Calculated properties

When Sr6RhRu2O12 in C2/m, #12 is calculated with r²SCAN, the average QTAIM charge of Sr is 1.60 e, the average QTAIM charge of Rh is 1.46 e, the average QTAIM charge of Ru is 1.93 e and the average QTAIM charge of O is -1.24 e. We ran r²SCAN on FeNiCuGe2 in Pmma, #51 and found that its bulk elastic modulus is 139 GPa. We ran r²SCAN on C4H7N9 in P21/c, #14 and found that its electronic band gap at the r2SCAN level without SOC is 3.68 eV. When Sc2Sn3 in Fdd2, #43 is calculated with r²SCAN, the lightness (L*) is 81, the CIELAB a* is 1, the b* is 0.00 and the CIELAB chroma C* is 1. We ran r²SCAN on Y3Ni4Zn4 in Immm, #71 and found that its free-carrier plasma frequency is 3.50 eV, its Fermi velocity v_F (rms) is 4.00 ×10⁵ m/s, its ρλ is 17.0 ×10⁻¹⁶ Ω m², its smallest principal plasma frequency is 2.71 eV, its plasma frequency along the direction where it is highest is 4.59 eV and its figure of merit ρλ along the optimal transport axis is 10.5 ×10⁻¹⁶ Ω m². When Y5Ru3 in I4/mcm, #140 is calculated with r²SCAN, the free-carrier plasma frequency is 2.19 eV, the Fermi velocity v_F (rms) is 2.28 ×10⁵ m/s, the ρλ is 25.5 ×10⁻¹⁶ Ω m², the smallest principal plasma frequency is 1.88 eV, the plasma frequency along the direction where it is highest is 2.33 eV and the figure of merit ρλ along the optimal transport axis is 23.4 ×10⁻¹⁶ Ω m². We ran r²SCAN on TaZnGa2 in I-4m2, #119 and found that its Im ε_inter at ħω = 3 eV is 21 and its Im ε_inter at ħω = 5 eV is 16. We ran r²SCAN with spin–orbit coupling on LaAs2 in Cc and found that its energy separation of the spin-split valence bands is 2 meV, its linear-in-k valence-band spin-splitting parameter is 0.09 eV Å, its spin splitting of the conduction band is 4 meV and its spin-splitting coefficient α_CB is 0.11 eV Å.